Computed values

At the vdW-DF2 level, Si(nPr)(OMe)3 adsorbed on TiN(111), with a full layer of O in the places of the next N (adsorbed as the whole molecule, 0.68 per square nanometre) (remark: not checked against measurements; an idealized termination; a bond of the surface opens) shows a ΔE_ads (negative means binding) of -2.03 eV.